{"formula": "LaNbNi2Sn2", "sg": "Pmn21", "xc": "r²SCAN", "ΔEf [eV atom⁻¹]": -0.49}
{"formula": "tetragonal neodymium antimonide (NdSb)", "sg": "No. 123", "xc": "r2SCAN+rVV10", "imaginary part of the interband dielectric function at 0.5 eV": 38, "imaginary part of the interband dielectric function at 0.75 eV": 26, "imaginary part of the interband dielectric function at 1 eV": 22, "imaginary part of the interband dielectric function at 1.25 eV": 24, "imaginary part of the interband dielectric function at 1.5 eV": 16, "imaginary part of the interband dielectric function at 2 eV": 16}
{"formula": "MgV2O6", "sg": "C2/m", "xc": "r²SCAN", "shear modulus [GPa]": 24.4, "Young's modulus of elasticity [GPa]": 60.8, "Poisson ratio (ν)": 0.25, "D_calc [g/cm3]": 3.17, "bulk modulus of elasticity [GPa]": 27.1, "universal elastic anisotropy index": 15}
{"formula": "tetragonal Cs₂Ca₂BiSb", "sg": "No. 99", "xc": "r2SCAN+rVV10", "electron effective mass m* [m_e]": 0.23}
{"formula": "orthorhombic La₃MgPt₂AuIn₂", "sg": "No. 38", "xc": "r²SCAN", "remark": "metallic, and in good metals electrons carry most of the heat", "ratio of bulk modulus to shear modulus": 2.79, "longitudinal elastic wave velocity (vl) [km s⁻¹]": 3.56, "S-wave velocity VS [km s⁻¹]": 1.75, "mean sound speed [km s⁻¹]": 1.97, "Debye temp. [K]": 202, "κL,min [W/m·K]": 0.47}
{"formula": "La6PdSn2", "sg": "P-62m", "xc": "r²SCAN", "ΔEf [eV atom⁻¹]": -0.67}
{"formula": "tetragonal ordered Ca₃Ga₀.₅Al₀.₅", "sg": "No. 139", "xc": "r²SCAN", "Ga 4s PDOS per atom integrated over occupied states": 1.7, "occupied Ga 4s band center relative to the Fermi level [eV]": -5.73, "Ga 4p PDOS per atom integrated over occupied states": 3.1, "occupied Ga 4p band center relative to the Fermi level [eV]": -1.36, "Al 3p PDOS per atom integrated over occupied states": 3.0, "occupied Al 3p band center relative to the Fermi level [eV]": -1.33}
{"formula": "HfZr2NiRh2Al3", "sg": "Amm2", "xc": "r²SCAN", "mean Hf Bader volume [Å3]": 14.0, "mean Zr Bader volume [Å3]": 13.9, "mean Ni Bader volume [Å3]": 24.6, "mean Rh Bader volume [Å3]": 25.7, "mean Al Bader volume [Å3]": 10.5}
{"formula": "hexagonal YRhZn", "sg": "No. 189", "xc": "r²SCAN", "principal component of the electric field gradient at the yttrium site [×10²¹ V/m²]": -2.32, "yttrium electric field gradient (EFG) asymmetry parameter": 0.42, "principal component of the electric field gradient at the zinc site [×10²¹ V/m²]": -1.87, "zinc electric field gradient (EFG) asymmetry parameter": 0.80, "magnitude of e²qQ/h at the Zn site [MHz]": 5.51, "highest-frequency Zn NQR line [MHz]": 1.51}
{"formula": "NdNiAl", "sg": "P-62m", "xc": "r²SCAN", "remark": "metallic, and in good metals electrons carry most of the heat", "ratio of bulk modulus to shear modulus": 2.34, "longitudinal elastic wave velocity (vl) [km s⁻¹]": 4.56, "S-wave velocity VS [km s⁻¹]": 2.38, "mean sound speed [km s⁻¹]": 2.66, "Debye temp. [K]": 296, "κL,min [W/m·K]": 0.72}
{"formula": "tetragonal SrPdAlSi₂", "sg": "No. 119", "xc": "r²SCAN", "mean Sr Bader volume [Å3]": 17.3, "mean Pd Bader volume [Å3]": 21.5, "mean Al Bader volume [Å3]": 8.0, "mean Si Bader volume [Å3]": 23.2}
{"formula": "tetragonal UCdBi₂", "sg": "No. 123", "xc": "r2SCAN+rVV10", "total magnetic moment per atom [μ_B/atom]": 0.00}
{"formula": "orthorhombic ScHfCu₆", "sg": "No. 25", "xc": "r²SCAN", "DOS at the Fermi level [per eV per atom]": 0.43}
{"formula": "cubic MnCu₂Zn", "sg": "No. 225", "xc": "r²SCAN", "imaginary part of the interband dielectric function at 3 eV": 8.0, "imaginary part of the interband dielectric function at 5 eV": 7.3}
{"formula": "monoclinic SrMn₂PN₂", "sg": "No. 4", "xc": "r²SCAN", "phosphorus site moment [Bohr magnetons]": -0.06}
{"formula": "CaY2Al", "sg": "Immm", "xc": "r²SCAN", "DOS at the Fermi level [per eV per atom]": 0.57}